Calculated properties

Within PBEsol, B2 NiMn (Pm-3m, no. 221) is found to have a cell length a of 2.869 Å, a calculated density of 7.987 g/cm^3 and an average nearest-neighbor distance ⟨d_NN⟩ of 2.485 Å. Experimentally, it has a = 2.97 Å (β, cubic, powder, precipitate isolated from aged Fe-Ni-Mn martensite, X-ray diffraction).